Simulation summary

- lanthanum vanadate (I4_1/a): r2SCAN+rVV10 total magnetic moment per atom 0.00 μ_B/atom
- Sc4BS3 (R-3m): r²SCAN (remark: the magnetic order is undecided) total magnetic moment per atom 0.00 μ_B/atom
- 27R-SiC (R3m): r²SCAN total magnetic moment per atom 0.00 μ_B/atom
- sodium hexahydroxyplatinate (P-3): r2SCAN+rVV10 total magnetic moment per atom 0.00 μ_B/atom
- rutile tin dioxide (P4_2/mnm): r²SCAN total magnetic moment per atom 0.00 μ_B/atom
- CuPN2 (I-42d): rev-vdW-DF2 total magnetic moment per atom 0.00 μ_B/atom
- TmCoGe2 (Cmcm): r²SCAN (remark: 4f moments left out) total magnetic moment per atom 0.00 μ_B/atom
- CuVO4 (Imma): r2SCAN+U+rVV10 total magnetic moment per atom 0.00 μ_B/atom
- Tl4As2O7 (C2/c): r2SCAN+rVV10 total magnetic moment per atom 0.00 μ_B/atom
- SnAsSe3 (R3m): r2SCAN+rVV10 total magnetic moment per atom 0.00 μ_B/atom
- PtGe2 (Pnnm): r²SCAN total magnetic moment per atom 0.00 μ_B/atom
- Ni2Mn3O8 (P63mc): r2SCAN+U+rVV10 total magnetic moment per atom 0.00 μ_B/atom